PET-OMAD-S+D3(BJ) (machine-learned potential) run on trigonal AlAg2InO4 in P-3m1 finished: lowest optical phonon frequency at Γ (imaginary shown as negative) = 24.55 cm⁻¹, orientation-averaged phonon thermal conductivity at room temperature = 14.37 W/(m·K), lattice thermal conductivity perpendicular to the c axis at room temperature = 15.63 W/(m·K), c-axis lattice thermal conductivity at room temperature = 11.85 W/(m·K), average lattice thermal conductivity of the isotopically pure crystal at room temperature = 14.46 W/(m·K)
DFT-HSE06 run on ScAu4 in I4/m finished: lowest optical phonon frequency at Γ (imaginary shown as negative) = 75.18 cm⁻¹